DFT results

non-crystalline In–Ga–Zn oxide with [In]:[Ga]:[Zn] = 5:1:3, In atom (with a share of the trapped electrons; neighbours O at 2.15, 2.26, 2.27, 2.31 and 2.49 Å; nearest metal Zn at 2.87 Å; 2.91 Å from the defect) at interstitial H (charge -1; as a hydroxyl; nearest metals Zn at 2.3 Å, Zn at 2.4 Å, In at 2.5 Å, Zn at 2.7 Å and Ga at 2.8 Å)
functional: r²SCAN
remark: a learned potential made the glass; the structure isn't a minimum in HSE06; it may ionize in a larger cell; metals trap two of the electrons, and in HSE06 such forms are almost never as stable as charge +1; includes a lasting rearrangement of the glass
sphere-projected s population difference for the same atom (defective minus defect-free): 0.09

non-crystalline In–Ga–Zn oxide with [In]:[Ga]:[Zn] = 1:2:1, Ga atom (with a share of the trapped electrons; neighbours O at 1.87, 1.88 and 1.88 Å; nearest metal Ga at 2.40 Å; 2.48 Å from the defect) at an O vacancy holding one H (charge -1; as H on metal; the missing O was bonded to 1 In and 2 Ga; nearest metals Ga at 1.7 Å, Ga at 2.1 Å, Ga at 2.5 Å, In at 3.2 Å and In at 3.4 Å)
functional: r²SCAN
remark: a learned potential made the glass; metals trap two of the electrons, and in HSE06 such forms are almost never as stable as charge +1; includes a lasting rearrangement of the glass
sphere-projected s population difference for the same atom (defective minus defect-free): 0.07

non-crystalline In–Ga–Zn oxide with [In]:[Ga]:[Zn] = 2:1:2, In atom (with a share of the trapped electrons; neighbours O at 2.10, 2.13, 2.21 and 2.36 Å; nearest metal In at 2.86 Å; 2.94 Å from the defect) at interstitial H (charge -1; as a hydroxyl; nearest metals In at 2.6 Å, Zn at 2.6 Å, Zn at 2.6 Å, In at 2.7 Å and In at 2.8 Å)
functional: r²SCAN
remark: a learned potential made the glass; it may ionize in a larger cell; metals trap two of the electrons, and in HSE06 such forms are almost never as stable as charge +1
sphere-projected s population difference for the same atom (defective minus defect-free): 0.08

non-crystalline In–Ga–Zn oxide with [In]:[Ga]:[Zn] = 10:1:1, Ga atom (with a share of the trapped electrons; neighbours O at 1.91, 1.92 and 1.96 Å; nearest metal In at 2.80 Å; 1.59 Å from the defect) at an O vacancy with one H 3.3 Å away (charge -1; as H on metal; the missing O was bonded to 2 Ga and 1 Zn; the metals nearest to the vacant site are Ga at 1.6 Å, In at 2.0 Å, Ga at 2.2 Å, Zn at 3.3 Å and In at 3.7 Å)
functional: r²SCAN
remark: a learned potential made the glass; it may ionize in a larger cell; metals trap two of the electrons, and in HSE06 such forms are almost never as stable as charge +1; includes a lasting rearrangement of the glass
sphere-projected s population difference for the same atom (defective minus defect-free): 0.10